DFT results

compound, system, functional, remark, energy relative to the polar Pca21 phase [meV per formula unit]
antipolar Pbca Hf0.5Zr0.5O2 co-doped with 6.25% Al and 3.12% Ce on the cation sublattice and charge-compensated by 1.56% vacancies on the O sublattice, "relaxed lattice parameters and positions (zero stress), one Zr15Hf14Al2CeO63 SQS, no configurational averaging", r2SCAN, not checked against measurements, -4.3
lanthanum-doped tetragonal HfO2 (space group P42/nmc) with La on 12.5% of its cation sites and compensating vacancies on 3.12% of its O sites, "relaxed lattice parameters and positions (zero stress), one Hf28La4O62 SQS, no configurational averaging", r2SCAN, "the same calculation in r2SCAN+rVV10 missed its lab check; the tetragonal cell is distorted, and is tetragonal only on average; nearer to cubic than to tetragonal", -9.6
yttrium-doped tetragonal ZrO2 (space group P42/nmc) with Y on 6.25% of its cation sites and compensating vacancies on 1.56% of its O sites, "relaxed lattice parameters and positions (zero stress), one Zr30Y2O63 SQS, no configurational averaging", PBEsol, the same calculation in r2SCAN+rVV10 missed its lab check, -2.4
"charge-compensated In-doped HfO2, space group Pbcn (No. 60), 12.5% cation-site doping, 3.12% of O sites vacant", "relaxed lattice parameters and positions (zero stress), one Hf28In4O62 SQS, no configurational averaging", r2SCAN, not checked against measurements, 35.6